Calculated properties

2H-AlN, complex of Be at the Al position and a N monovacancy, spin magnetic moments of 1 and 0 μB in charge states +1 and 0, respectively; HISS + one-dimensional multiphonon theory with HSE06 coupling (remark: such values missed their lab check badly, and real capture can be far faster); direct multiphonon capture cross-section at 300 K (hole capture at charge 0) 9.6e-19 cm²
the gas-phase dissociative electron attachment e⁻ + Ti(OMe)3(OSiMe3) → Ti(OMe)2(OSiMe3)⁻ + OCH3; ωB97M-V//ωB97X-D3(BJ) (remark: not checked against measurements); thermochemical threshold energy at 0 K 3.58 eV
gas-phase dissociative ionization e⁻ + NbCl5(NHMe2) → NbCl5⁺ + HNMe2 + 2 e⁻; B2GP-PLYP-D3(BJ)//ωB97X-D3(BJ) (remark: not checked against measurements); thermochemical threshold energy at 0 K 11.43 eV
amorphous Si44O66 (SiOₓ, x = 1.5), reaction Si-O + NH3 → Si-NH2 + H-O of one molecule with one Si-O bond, one reaction site chosen for its low-lying saddle point, scissile bond 1.63 Å, target Si with a first shell of 3 O and 1 Si, leaving O shared by 2 Si at an angle of 157°; PBE0-D3(BJ) on r2SCAN+rVV10 geometries (remark: not checked against measurements; the glass is a bond-switching model); energy of the molecule beside the bond before it reacts (relative to the free gas and the empty glass) -0.35 eV
antiferrodistortive SrTiO3, Re at the Ti position, spin magnetic moments of 1 and 2 μB in charge states +2 and +1, respectively; HSE06 hybrid DFT (remark: depends on the cell's size; may include a distortion of the host itself; such values missed their lab check); relaxation energy (charge +2, from the geometry of charge +1) 0.94 eV; Huang Rhys factor (charge +2, from the geometry of charge +1) 17; effective phonon energy (charge +2, along the +2/+1 configuration coordinate) 47 meV; relaxation energy (charge +1, from the geometry of charge +2) 0.91 eV; Huang Rhys factor (charge +1, from the geometry of charge +2) 16; effective phonon energy (charge +1, along the +2/+1 configuration coordinate) 47 meV
diamond-cubic Ge, complex of a substitutional Bi dopant and a substitutional C dopant, spin magnetic moments of 0 and 1 μB in charge states +1 and 0, respectively; HISS (remark: this method missed its lab check); transition level above valence band (+1/0) 0.58 eV; transition level below conduction band (+1/0) 0.48 eV
product-side complex on the gas-phase ligand-exchange pathway from RhCl3 + SiH2Cl2 to RhHCl2 + SiHCl3, spin-zero state; ωB97X-D3(BJ) (remark: a ground state's spin is unsure); entropy at 298 K and 1 bar relative to the separated reactants -173.2 J/(mol K)
initially clean amorphous InGaZnO4 in which O is replaced by 2 F, 3.4 per square nanometre, recoil ejection of ZnF from the surface, kick along the outward normal to the group ZnF as a whole with ligands that it shared with its neighbours, which has 2 Zn-O, 2 Zn-F and 1 F-Ga bonds to the surface and whose Zn lies 1.20 Å below the highest atom, 1.16 nm² cell at 0 K, one trajectory after a recoil of 7.585 eV, the departing fragment being the kicked atoms with any ligands that hung on them, less any that have broken away; r2SCAN molecular dynamics (remark: may be off, as the trajectory didn't conserve energy well; a learned potential made the glass); rise of the departing fragment (at 14.04 fs) 0.56 Å; rise of the departing fragment (at 28.33 fs) 1.05 Å; rise of the departing fragment (at 44.14 fs) 1.52 Å; rise of the departing fragment (at 64.76 fs) 2.04 Å; rise of the departing fragment (at 88.76 fs) 2.56 Å; rise of the departing fragment (at 115.76 fs) 3.05 Å
SiH4* → SiH3* + H* on Ir(211) precovered with 14.6 F/nm², cell cross-section 1.09 nm^2; r2SCAN+rVV10//rev-vdW-DF2 (remark: the same calculation in rev-vdW-DF2 missed its lab check on clean surfaces' barriers; the layer rearranges into a lower form than its reference; it may split as it lands; the layer has a lower arrangement that the search missed; counts from the reactant's rearranged layer; the top may be too high, as its layer is in a higher form than the reactant's; the barrier may be too low, as DFT didn't follow the whole path); activation barrier from the adsorbed reactant 0.42 eV
thermal ALD of rhodium on Rh(100) with RhCp(CO)2 as the precursor and O2 as the co-reactant, doses: 10 Pa for 2 s then 100 Pa for 10 s, with 5 s purges; a mean-field microkinetic model on rev-vdW-DF2 (worse than guessing on published processes) (remark: this model missed its lab check; the precursor already loosens a ligand as it lands; the model has no sink for the precursor's carbon, so any that stays limits growth; saturation is unsure, as dense layers rebuild the surface; self-limited growth); net Rh growth per cycle (200 °C) 4.6 atoms/nm²; net Rh growth per cycle (300 °C) 4.2 atoms/nm²; net Rh growth per cycle (400 °C) 3.5 atoms/nm²
gaseous AlCl(OH)2, name: chlorodihydroxoaluminium; binary-encounter-Bethe (BEB) theory on Hartree-Fock orbitals with an ωB97M-V threshold (remark: this method missed its lab check); peak total electron-impact ionization cross section 8.70 Å²
monoclinic HfO2(-111), initially bare, with O replaced by 2 Br at 3.1 per nm², recoil ejection of HfBr from the surface, E_kick = 27.44 eV away from the surface along its normal, on HfBr as a whole incl. bridging ligands, single run, 4 Hf-O, 1 Hf-Br and 1 Br-Hf anchoring bonds, Hf 2.50 Å below the topmost atom, 1.31 nm² cell, 0 K, fragment tracked as kicked atoms with attached ligands, dissociated ones removed; r2SCAN molecular dynamics; magnetic moment within the departing fragment's atomic spheres (at 275.31 fs) 0.06 μB
Ge atom dissolved interstitially in amorphous ZrO2, q = +4, cell-to-cell mean; HSE06 on r2SCAN geometries (remark: not checked against measurements; a learned potential made the glass; a lower path may be missing; a saddle is unconfirmed); barrier to migrate 10 Å from its lowest site 4.14 eV
indium gallium oxide (amorphous, 1 In per 2 Ga), In atom (bonded to 5 O at 2.07 to 2.25 Å), non-defective cell, melt-quench realization 7; r2SCAN meta-GGA (remark: such values missed their lab check, which had only other elements; a learned potential made the glass); quadrupole coupling C_Q of ¹¹⁵In -132 MHz; field-gradient asymmetry η 0.49
Pt2Si (No. 139), under uniaxial tension along [001], all other stress components relaxed; r2SCAN meta-GGA; transverse strain (along [100], at 15% tensile strain) -3.6 %
addition reaction Nb((CH3)3CN)(N(CH3)2)3 + BH3 → NbH(BH2NC(CH3)3)(N(CH3)2)3 in the gas phase; transition-state theory with Eckart tunneling on r2SCAN-D4//ωB97X-D3(BJ) (remark: not checked against measurements; in ωB97M-V at 300 °C it's limited by collisions, so only an upper bound; part of the path wasn't followed, so the barrier may be higher; a lower saddle may exist; overstated, as the saddle lies below the reactants; may be far slower at low pressure; the pair may be trapped as a complex); log10 of the rate constant in cm³ molecule⁻¹ s⁻¹ (100 °C, high-pressure limit) -9.2; log10 of the rate constant in cm³ molecule⁻¹ s⁻¹ (200 °C, high-pressure limit) -9.2; log10 of the rate constant in cm³ molecule⁻¹ s⁻¹ (300 °C, high-pressure limit) -9.1; log10 of the rate constant in cm³ molecule⁻¹ s⁻¹ (400 °C, high-pressure limit) -9.1
isolated Ni adatom on Ni(111) biaxially stretched by 3%; transition-state theory on r2SCAN+rVV10 with RPBE's prefactor (remark: not checked against measurements); rate per path of hopping in the easiest direction (25 °C) 7.4e+10 s⁻¹
dangling O bond (O bonded to only one Hf) near the amorphous HfO2/single-layer MoS2 interface, 1.4 Å into the amorphous HfO2 from interface 1, total charge 0, reaction: O-H + H′2 → O-H′ + HH′; HISS (remark: one path at one site in one model; more than one step, with one saddle converged; not checked against measurements); energy of the transition state relative to the neutral passivated site alone and H2 in the gas 1.71 eV
Sc-doped rutile TiO2 with 2 Sc replacing Ti and 1 O vacancy per 8 formula units, most stable configuration found, (101)-oriented film pseudomorphic on IrO2, P1 symmetry, axes of the ideal rutile cell; DFT (PBEsol) (remark: not checked against measurements; the film keeps a shear from its dopants' order); lattice constant a 4.643 Å; lattice constant b 4.476 Å; lattice constant c 3.069 Å
substitutional Si on an Hf site near the amorphous HfO2/amorphous In3GaZn2O8 interface, layer: amorphous In3GaZn2O8, distance from interface 1: 0.2 Å, bonded atoms: 6 O; HSE06 hybrid DFT (remark: one site in one model); net spin moment (charge state +1) 1 μB; length of the Si atom's shortest bond, to O (charge state +1) 1.597 Å; intrinsic atomic orbital (IAO) charge of the Si atom (charge state +1) 1.68 e; largest Hirshfeld spin of one atom, on O (charge state +1) 0.60 μB
pristine Al(100) after an uptake of 18.9 Cl atoms nm⁻², recoil ejection of AlCl2 from the surface, center-of-mass impulse on AlCl2 along the outward normal, with its Al atom 1.30 Å below the highest atom and 2 Al-Cl bonds to the substrate, cell area 1.27 nm², T = 0 K; r2SCAN meta-GGA; mean length of its Al-Cl bonds to the surface (before the kick) 2.26 Å; mean Al-Cl bond length within the group (before the kick) 2.06 Å; total Bader charge of the group (before the kick) 0.82 e; Bader charge of the kicked Al (before the kick) 2.37 e; mean Bader charge of the Cl bonded to it (before the kick) -0.83 e
substitutionally Hf-doped MgZnO2 (Pmc21, 12.5% of Mg sites, 2.6×10²¹ cm⁻³), ordered alloy, periodic neutral dopants, undoped r2SCAN lattice parameters, site sym. m, w/o SOC; LAK on r2SCAN geometries (remark: not checked against measurements; the host is distorted throughout the cell); calculated mean energy of the impurity band in the gap (above the valence band edge) 3.04 eV; calculated bottom of the impurity band in the gap (above the valence band edge) 2.33 eV; calculated top of the impurity band in the gap (above the valence band edge) 3.28 eV; filling of the impurity band in the gap 100 %; share on Hf of the impurity band in the gap 14 %; share on Hf's neighbors of the impurity band in the gap 17 %
S on the Ru site at the coincidence interface between RuAl(110) and O-terminated α-quartz SiO2(0001), 1 solute per 1.26 nm², 10:6 surface unit cell match, twist angle 0°, SiO2 strain 1.1% and -1%; DFT (PBEsol) (remark: the same calculation in r2SCAN missed its lab check; an idealized interface, with no sites tried inside the SiO2; the partner has distorted; the interface was relaxed in a higher electronic state; the conductor would break within itself first; the fracture surfaces are metastable; the bare oxygen-rich face may have a lower form); Rice-Wang change in the work of separation per solute atom (negative if embrittling) (solute on the RuAl fracture surface) 0.59 eV
the gas-phase ligand exchange WBr5 + SiH2I2 → WBr4I + SiH2BrI; ωB97M-V//ωB97X-D3(BJ) (remark: not checked against measurements; strong spin-orbit coupling is left out); reaction enthalpy at 298 K -7.9 kJ/mol; Gibbs energy of reaction at 100 °C and 1 bar -10.2 kJ/mol; Gibbs energy of reaction at 200 °C and 1 bar -10.6 kJ/mol; Gibbs energy of reaction at 300 °C and 1 bar -11.0 kJ/mol; Gibbs energy of reaction at 400 °C and 1 bar -11.3 kJ/mol